Calculated properties

compound & symmetry & system & functional & remark & result \\
\hline
BiPtTe & P213 & - & PBEsol with spin–orbit coupling & - & phonon cutoff energy 19 meV \\
monopotassium phosphoramidate & P2_1/c & - & r2SCAN & - & mean on-site interatomic force constant (IFC) for K 44 N/m; mean on-site interatomic force constant (IFC) for P 1024 N/m; mean on-site interatomic force constant (IFC) for O 337 N/m; mean on-site interatomic force constant (IFC) for N 836 N/m; mean on-site interatomic force constant (IFC) for H 234 N/m \\
CaGe3S4 & Cmcm & holes & r2SCAN with spin–orbit coupling & The undoped crystal's own electrons and holes change the coefficient by 10 μV/K or more up to 10¹⁸ per cm³ at 900 K, and the second set's often at heavier doping and lower temperature too. Those values hang on the gap, and on giving electrons and holes the same relaxation time. r2SCAN usually makes a gap too narrow. HSE06 gives these bands a gap of 1.10 eV & thermoelectric power (TEP) at room temperature with doping of 1e+18 per cubic centimetre 313 uV/K; thermoelectric power (TEP) at room temperature with doping of 1e+19 per cubic centimetre 132 uV/K; thermoelectric power (TEP) at room temperature with doping of 1e+20 per cubic centimetre 34 uV/K \\
Ti-Ni-Ga-Bi compound Ti2Ni2GaBi & I-42d & - & r2SCAN & - & r.m.s. amplitude of thermal vibration of Ti along the c-axis at T = 298 K 0.069 Å; square root of the mean-square displacement (MSD) of Ti along an axis normal to c at 298 K 0.071 Å; r.m.s. amplitude of thermal vibration of Ni along the c-axis at T = 298 K 0.069 Å; square root of the mean-square displacement (MSD) of Ni along an axis normal to c at 298 K 0.069 Å; r.m.s. amplitude of thermal vibration of Ga along the c-axis at T = 298 K 0.069 Å; square root of the mean-square displacement (MSD) of Ga along an axis normal to c at 298 K 0.075 Å \\